O3≡Si• dangling bond near the SiO$_2$/Si(111) interface, a-SiO$_2$ side of interface 2, d = 4.8 Å
functional: TASK
remark: one site in one model; shallow levels aren't counted
Fermi-level-independent charge state within the band gap of Si: 0.00 e